First-principles data

Sr₄Cu₂Al₃ [C2/m], (110) face, 7.8 Å thin film by DFT-HSE06 -> computed VBM–CBM gap 0.00 eV
NbRu₂RhAl₂ [P4mm], (110) face, 8.6 Å thin film by DFT-PBEsol -> computed VBM–CBM gap 0.00 eV
BaMg₂PtAu [I4mm], (100) face, 4.4 Å thin film by DFT-HSE06 -> computed VBM–CBM gap 0.00 eV
K2AuBr5 [I4mm] by LAK -> computed VBM–CBM gap 1.17 eV
Ir8In [I4/mmm] by TASK -> computed VBM–CBM gap 0.00 eV
LaRh₂P₂ [P4/nmm], (100) face, 8.3 Å thin film by r2SCAN+SOC -> computed VBM–CBM gap 0.00 eV
BaRhPtIn2 [P4/nmm], (100) surface, 4.6 Å film by HISS+SOC -> computed VBM–CBM gap 0.00 eV
Ga₆Sn [P4/nbm] by HSE03 -> computed VBM–CBM gap 0.00 eV